{"formula": "ZrRhPt6", "sg": "P4/mmm", "xc": "r2SCAN", "unscreened plasma energy of free electrons [eV]": 4.53, "least unscreened plasma energy over polarisations [eV]": 4.28, "sunlight absorbed by an opaque piece [%]": 35, "daylight through a 10 nm film [%]": 12, "width of hyperbolic range [eV]": 0.00, "mean interband ε2 from 800 to 2500 nm": 52}
{"formula": "Sc4IrPd2Zn", "sg": "R-3m", "xc": "r2SCAN", "unscreened plasma energy of free electrons [eV]": 4.57, "least unscreened plasma energy over polarisations [eV]": 4.50, "lowest plasmon [eV]": 12.57, "plasmonic quality −ε1/ε2 at 633 nm": 0.20, "sunlight absorbed by an opaque piece [%]": 41, "daylight through a 10 nm film [%]": 43}
{"formula": "ZrZn2Al5", "sg": "I4/mmm", "xc": "r2SCAN", "unscreened plasma energy of free electrons [eV]": 4.94, "least unscreened plasma energy over polarisations [eV]": 4.60, "lowest plasmon [eV]": 15.98, "plasmonic quality −ε1/ε2 at 633 nm": 0.40, "sunlight absorbed by an opaque piece [%]": 31, "daylight through a 10 nm film [%]": 16}
{"formula": "W4SiB", "sg": "P4/mcc", "xc": "r2SCAN", "unscreened plasma energy of free electrons [eV]": 5.28, "least unscreened plasma energy over polarisations [eV]": 4.32, "sunlight absorbed by an opaque piece [%]": 39, "daylight through a 10 nm film [%]": 19, "width of hyperbolic range [eV]": 0.00, "mean interband ε2 from 800 to 2500 nm": 39}